Computed values

## Sr2NiGe2 (C2/m, No. 12), (010) surface plane, film thickness 4.3 Å
SG4 results
density of states within about 0.2 eV of the Fermi level: 0.757 states/eV per atom

## YSc2Sb3 (I4/mmm, No. 139), (100) surface plane, film thickness 8.4 Å
r2SCAN results
density of states within about 0.2 eV of the Fermi level: 0.159 states/eV per atom

## Zr3TaSe8 (R-3m, No. 166), two-dimensional crystal, number of layers: 1
mBEEF results
density of states within about 0.2 eV of the Fermi level: 0.379 states/eV per atom

## Ni3AuBi8 (R-3), (0001) surface, 3.7 Å film
HSE06 results
remark: doubtful
density of states within about 0.2 eV of the Fermi level: 0.368 states/eV per atom

## MnNiSn (F-43m, No. 216), (110) surface plane, film thickness 8.2 Å
PBEsol results
density of states within about 0.2 eV of the Fermi level: 0.664 states/eV per atom
largest spin moment on one atom: 3.698 μB

## Ti2Pd3 (Cmcm, No. 63)
r2SCAN results
density of states within about 0.2 eV of the Fermi level: 0.707 states/eV per atom

## Ba3LaO4 (C2/m, No. 12), (010) surface plane, film thickness 9.4 Å
r2SCAN results
density of states within about 0.2 eV of the Fermi level: 0.341 states/eV per atom

## Ag4Cu3 (I4mm), (100) surface, 4.2 Å film
r2SCAN results
density of states within about 0.2 eV of the Fermi level: 0.275 states/eV per atom